Simulation summary

When Zr6AlO (No. 148) is calculated with SG4, the electronic DOS in a window of about ±0.4 eV centered on the Fermi energy is 0.931 states/eV per atom.